{"formula": "Ca-Ti co-doped wurtzite AlN with 8.33% Ca and 8.33% Ti on the cation sites", "case": "(0001) film at 0% biaxial strain, one quasi-random Al40Ca4Ti4N48 cell", "xc": "r2SCAN+rVV10", "V/N_cation [Å³]": 21.98, "c/a ratio": 1.579, "average internal parameter u": 0.3855, "mean of the two in-plane normal stresses (positive in tension) [GPa]": 0.0}